DFT results

With r²SCAN+rVV10, we obtain for ordered NpBr0.5Cl3.5 in P1, triclinic a largest atomic moment of 2.90 μB, a magnetisation of 0.27 T and a lead of parallel spins over the best other order of 2 meV per magnetic atom. Calculations on the cesium copper tin arsenide CsCuSnAs2 in I-4m2, tetragonal with r²SCAN+rVV10 yield a net moment of 0.0 μB per atom.